Re-doped InGaZnO4 (R3m, 11.1% of Ga sites substituted, 1.4×10²¹ cm⁻³) (Ga and Zn separated into different layers, periodic neutral dopants, undoped r2SCAN lattice parameters, site sym. m) was studied in DFT (r2SCAN) (remark: not checked against measurements; the cell's shape limits the site symmetry; another form is close in energy, and other methods may prefer it), where its average Re nearest-neighbor distance equals 2.054 Å, its minimum nearest-neighbor bond length d_min of Re equals 2.000 Å, its longest first-neighbour distance around the rhenium atom equals 2.218 Å, its Re off-centering distance equals 0.28 Å and its average nearest-neighbor distance of the replaced atom in the undoped crystal equals 1.932 Å.
A pair made of Mo on the In site and N on the O site (Mo(In)–N(O)) in cubic diindium trioxide (charge +2, C1 symmetry, local vibrational mode: the 3rd highest of 4 found about its light atoms, mostly of atoms other than the defect's N, in a phonon gap) was studied in HSE06 at r2SCAN's lattice (remark: its lab check passed, but had no case like this), where its vibrational frequency in the harmonic approximation equals 280 cm⁻¹.
Within DFT (PBEsol), F diffusion along the Σ11 (332)[1-10] symmetric tilt grain boundary in bcc Mo (remark: the same calculation in r2SCAN missed its lab check) is found to have an energy of F in the substitutional position above its ground-state configuration there of 0.96 eV and a relative stability of the F interstitial (energy above the lowest-energy F state there) of 0.00 eV.
Within optB86b-vdW on r2SCAN geometries, Fe on the B site (Fe(B)) in TiB2 (titanium diboride) (space group P6/mmm, #191) (remark: not checked against measurements; may not be converged with the cell's size) is found to have a heat of solution of iron (references: bulk Fe and bulk B) of 4.77 eV.
Within r2SCAN on r2SCAN+rVV10 geometries, an F atom (bonded to Si) of intact adsorbed SiF2 on hydroxylated (-111) surface of monoclinic HfO2 with 2.3 terminal and 2.3 bridging OH groups per nm² (at a coverage of 0.76/nm²) is found to have a ground-state Bader charge of F of -0.86 e, a Bader atomic charge q(F) in the core-hole final state, hole charge counted of -0.03 e and an adsorbate Bader electron gain in the core-hole state (overstates charge transfer) of 0.24.
An Au interstitial (Au(i)) in GaN (gallium mononitride) (charge +2, spin 1/2, about Cs symmetry, nucleus: Au with 2 N at 1.90 to 2.08 Å and 2 Ga at 2.33 to 2.42 Å, part of the defect, 1.9 Å from the atom with the most spin) was studied in r2SCAN on HSE06 geometries (remark: transition-metal guests' couplings missed their lab check; the orbital term is left out, and may be large), where its ¹⁹⁷Au Fermi contact term a_iso equals -65.0 MHz and its gold-197 anisotropic hf parameter b (A∥ = a + 2b) equals -5.43 MHz.
Ge-Si oxidation in Ge(OH)3-SiH3 (cluster model for SiGe) by peroxyethanoic acid with added HF, aqueous (extra explicit H2O: 3, etchant: 1 M and preassociated, oxidation: multistep) was studied in ωB97M-V/C-PCM//B3LYP-D4 (remark: this method missed its lab check; ωB97M-V's barriers for Ge and SiGe are far above those from measured etch rates), where its ΔG‡ at 25 °C (maximum rise in G from the reactants or any prior on- or off-path minimum) equals 69.9 kJ/mol and its base-10 logarithm of the per-bond Eyring rate in s⁻¹ at 25 °C and a pre-associated etchant concentration of 1 mol L⁻¹ equals 0.6.
Within hybrid DFT (HSE06), oxygen vacancy near the a-La2O3/a-SiO2 interface (1.2 Å into the amorphous SiO2 from interface 1, total charge 0, reaction: Si-Si + H2O → Si-OH + H-Si) (remark: one path at one site in one model; a route with other bond changes is lower; the reactants have a lower arrangement; not checked against measurements) is found to have an activation energy of the forward reaction of 1.71 eV.
the third transition state in the aqueous cleavage of the Si-O bond of Si(NH2)2(OH)-OSiH3 (a cluster model of silicon oxynitride) by H3PO4 with H3O⁺ (3 further explicit waters, etchant at 1 mol/L, its parts already together, associative path; at this point: H transfer) was studied in ωB97M-V/SMD//B3LYP-D4, where its Wiberg bond index of the Si–O bond to the leaving group equals 0.74, its intrinsic atomic orbital partial charge on the central silicon atom equals 1.85 e and its IAO atomic charge on the departing O atom equals -1.01 e.
An O atom (bonded to 3 In and 1 Zn; 3.88 Å from the defect) at an O vacancy with one H 4.1 Å away (charge +1; as H on metal; the missing O was bonded to 4 In; the metals nearest to the vacant site are In at 2.2 Å, In at 2.3 Å, In at 2.5 Å, In at 2.7 Å and Zn at 2.9 Å) in amorphous indium zinc oxide with an atomic In:Zn ratio of 5:1 was studied in HSE06 on r2SCAN geometries (remark: such values missed their lab check; a learned potential made the glass; the sign means little, as η is near 1), where its oxygen-17 quadrupolar coupling C_Q equals -2.66 MHz.
Within a mean-field microkinetic model on optB88-vdW//rev-vdW-DF2 (worse than guessing on published processes), thermal ALD of cobalt on Co(0001) with CoH(PF3)4 as the precursor, followed by O2 and then CH3OH (doses: 10 Pa for 2 s then 100 Pa for 10 s then 100 Pa for 10 s, with 5 s purges) (remark: this model missed its lab check; unlimited, CVD-like growth from an endless supply of gas, with solid Co2P favoured; the precursor alone deposits more if its residues can form a compound; not yet steady) is found to have a net GPC (Co, 300 °C) of 2.6 atoms/nm².
Within PBEsol on HSE06 geometries, a pair made of Hf on the Zr site and Ti on the Zr site (Hf(Zr)–Ti(Zr)) in monoclinic zirconium(IV) oxide (charge -1, spin 1/2, about C1 symmetry, nucleus: Ti with 7 O at 2.03 to 2.34 Å, part of the defect and with the most spin) is found to have an integrated spin magnetization in the atom's Voronoi volume of 0.788 electrons.
The reaction H(surface) + HBr(g) → Br(surface) + H2(g) on 4H-SiC(000-1) surface with every top-layer C capped by one H, after 12.2 H per nm² are exchanged for Br (cell area 0.98 nm²) was studied in rev-vdW-DF2//r2SCAN+rVV10 (remark: r2SCAN+rVV10 missed its lab check on metals; a rebuilt layer, which a real surface needn't reach; on the hexagonally stacked one of this polytype's two terraces), where its mean differential reaction energy over the range from zero to this coverage equals 1.23 eV and its incremental reaction energy, averaged from 9.2 per nm² up to this coverage equals 1.49 eV.
An O atom (bonded to 2 In and 1 Ga; 2.81 Å from the defect) at an O vacancy (charge 0; the missing O was bonded to 2 In and 2 Ga; nearest metals In at 1.8 Å, Ga at 2.1 Å, Ga at 2.1 Å, In at 2.6 Å and Ga at 3.3 Å) in amorphous In-Ga oxide (In:Ga = 1:2) was studied in DFT (r2SCAN) (remark: such values missed their lab check; a learned potential made the glass), where its oxygen-17 quadrupolar coupling C_Q equals 4.41 MHz and its quadrupolar asymmetry parameter ηQ equals 0.19.
Within one-shot HSE06 on r2SCAN+rVV10 orbitals and geometries, a freestanding rutile-type GeO2 (P42/mnm) nanosheet with (101) faces and a thickness of 6 cation layers (1 × (one O → 2 Cl) per face, 2×1 cell, 46 Å²) (remark: this method missed its lab check; the k-mesh can miss a band edge) is found to have a bulk-referenced ionization potential on the side with the higher vacuum level of 9.22 eV and an ionisation energy from the bulk band edge (face with the lower vacuum level) of 9.18 eV.
The reaction SiH2I2(g) → SiH2I* + I* (dissociative adsorption) at neighbouring atoms of two dimers in one row (bare Si and bare Si) on otherwise H-covered Si(001)-2×1 (2.36 nm² cell) was studied in rev-vdW-DF2//r2SCAN+rVV10 (remark: not checked against measurements), where its adsorption energy prior to reaction, negative for binding equals -0.73 eV and its product energy referenced to the separated reactants equals -2.84 eV.